compound; symmetry; theory; electron effective mass m* [m₀]
ordered Cd0.2Zn0.8Se0.8S0.2; No. 44; r2SCAN meta-GGA; 0.14